DFT results

| Compound | Symmetry | Case | Theory | E(ε) − E(0) [meV per atom] | Uniaxial stress (tension positive) [GPa] |
|---|---|---|---|---|---|
| LaCsTe₂ | R3m | -2.4% axial strain in the [112̄0] direction | MACE-MPA-0+D3(BJ) (machine-learned potential) | 2.712 | -0.840 |